Calculated properties

C12H28O4P2Se4 in P-1 was studied in r²SCAN+rVV10, where its electron density of states mass equals 16 m_e, its effective density of conduction states at 300 K equals 1.6e+21 per cm³, its distance to the next conduction band equals 1.10 eV, its hole mass equals 25 m_e, its hole density of states mass equals 11 m_e and its effective density of valence states at 300 K equals 9.6e+20 per cm³.
Within r2SCAN meta-GGA, Li7NbO6 in R3 is found to have an electron density of states mass of 9.3 m_e, an effective density of conduction states at 300 K of 7.1e+20 per cm³, a distance to the next conduction band of 0.04 eV, a hole mass of 2.2 m_e, a hole density of states mass of 2.8 m_e and an effective density of valence states at 300 K of 1.2e+20 per cm³.
Within r²SCAN+rVV10, AlAs3S5Cl4 in P21/m is found to have an electron density of states mass of 5.2 m_e, an effective density of conduction states at 300 K of 3e+20 per cm³, a distance to the next conduction band of 0.00 eV, a hole mass of 4.8 m_e, a hole density of states mass of 7.0 m_e and an effective density of valence states at 300 K of 4.6e+20 per cm³.
Within r²SCAN+rVV10, Sr4OBr6 in P63mc is found to have an electron density of states mass of 0.31 m_e, an effective density of conduction states at 300 K of 4.4e+18 per cm³, a distance to the next conduction band of 0.61 eV, a hole mass of 6.5 m_e, a hole density of states mass of 8.7 m_e and an effective density of valence states at 300 K of 6.5e+20 per cm³.
Within r²SCAN+U+rVV10, tetragonal Ag$_{2}$CoCl$_{4}$ in I-42m, #121 is found to have an electron density of states mass of 16 m_e, an effective density of conduction states at 300 K of 1.6e+21 per cm³, a distance to the next conduction band of its spin of 0.00 eV, a distance to the conduction bottom of the other spin of 0.04 eV, a hole mass of 2.0 m_e and a hole density of states mass of 3.3 m_e.
Within r2SCAN meta-GGA, Tl6PoO6 in R-3 is found to have an electron density of states mass of 1.5 m_e, an effective density of conduction states at 300 K of 4.4e+19 per cm³, a distance to the next conduction band of 1.18 eV, a hole mass of 2.0 m_e, a hole density of states mass of 7.6 m_e and an effective density of valence states at 300 K of 5.2e+20 per cm³.
Within r²SCAN+U+rVV10, monoclinic KCa$_{2}$MnCl$_{8}$ in P2/m, #10 is found to have an electron density of states mass of 9.5 m_e, an effective density of conduction states at 300 K of 7.3e+20 per cm³, a distance to the next conduction band of its spin of 2.54 eV, a hole mass of 11 m_e, a hole density of states mass of 10 m_e and an effective density of valence states at 300 K of 7.9e+20 per cm³.
rhombohedral C$_{15}$H$_{21}$Br$_{3}$ in R3, #146 was studied in r²SCAN+rVV10, where its electron density of states mass equals 6.4 m_e, its effective density of conduction states at 300 K equals 4.1e+20 per cm³, its distance to the next conduction band equals 0.00 eV, its hole mass equals 10 m_e, its hole density of states mass equals 10 m_e and its effective density of valence states at 300 K equals 7.9e+20 per cm³.
trigonal LiSrUBr$_{6}$ in P-31c, #163 was studied in r²SCAN+U, where its electron density of states mass equals 7.7 m_e, its effective density of conduction states at 300 K equals 5.4e+20 per cm³, its distance to the next conduction band of its spin equals 0.00 eV, its distance to the conduction bottom of the other spin equals 0.54 eV, its hole density of states mass equals 31 m_e and its effective density of valence states at 300 K equals 4.4e+21 per cm³.
Within r2SCAN meta-GGA, tetragonal Ac$_{2}$Be$_{2}$SiO$_{7}$ in P-42$_{1}$m, #113 is found to have an electron density of states mass of 0.44 m_e, an effective density of conduction states at 300 K of 7.4e+18 per cm³, a distance to the next conduction band of 0.97 eV, a hole mass of 2.4 m_e, a hole density of states mass of 2.4 m_e and an effective density of valence states at 300 K of 9.1e+19 per cm³.
rhombohedral ThPuBr$_{6}$ in R-3, #148 was studied in r²SCAN+rVV10, where its electron density of states mass equals 8.8 m_e, its effective density of conduction states at 300 K equals 6.5e+20 per cm³, its distance to the next conduction band of its spin equals 0.01 eV, its distance to the conduction bottom of the other spin equals 0.14 eV, its hole mass equals 26 m_e and its hole density of states mass equals 15 m_e.
monoclinic Sr$_{2}$PdSnO$_{6}$ in P2$_{1}$/c, #14 was studied in r2SCAN meta-GGA, where its electron density of states mass equals 2.3 m_e, its effective density of conduction states at 300 K equals 8.6e+19 per cm³, its distance to the next conduction band equals 0.00 eV, its hole mass equals 2.5 m_e, its hole density of states mass equals 4.5 m_e and its effective density of valence states at 300 K equals 2.4e+20 per cm³.
Within r2SCAN meta-GGA, CaHg2CdF8 in I-4m2 is found to have an electron density of states mass of 0.45 m_e, an effective density of conduction states at 300 K of 7.7e+18 per cm³, a distance to the next conduction band of 2.98 eV, a hole mass of 4.3 m_e, a hole density of states mass of 4.3 m_e and an effective density of valence states at 300 K of 2.2e+20 per cm³.
Na2TmSbTe4 in P2/m was studied in r²SCAN+rVV10, where its electron density of states mass equals 0.27 m_e, its effective density of conduction states at 300 K equals 3.5e+18 per cm³, its distance to the next conduction band equals 0.79 eV, its hole mass equals 0.35 m_e, its hole density of states mass equals 0.47 m_e and its effective density of valence states at 300 K equals 8.1e+18 per cm³.
KTl3Cl4 in Cmmm was studied in r²SCAN+rVV10, where its electron density of states mass equals 0.58 m_e, its effective density of conduction states at 300 K equals 1.1e+19 per cm³, its distance to the next conduction band equals 0.20 eV, its hole mass equals 0.46 m_e, its hole density of states mass equals 0.59 m_e and its effective density of valence states at 300 K equals 1.1e+19 per cm³.
triclinic C$_{13}$H$_{9}$Cl$_{2}$N$_{5}$O$_{2}$S in P-1, #2 was studied in r²SCAN+rVV10, where its electron density of states mass equals 6.5 m_e, its effective density of conduction states at 300 K equals 4.2e+20 per cm³, its distance to the next conduction band equals 0.01 eV, its hole mass equals 3.3 m_e, its hole density of states mass equals 3.6 m_e and its effective density of valence states at 300 K equals 1.7e+20 per cm³.